Simulation summary

1. tetragonal Fe₆PtCo (No. 123), (110) plane strained biaxially by +3%: GGA-PBEsol net moment 2.27 μB/atom
2. tetragonal Sr₂NiWO₆ (No. 127): DFT-LDA net moment 0.06 μB/atom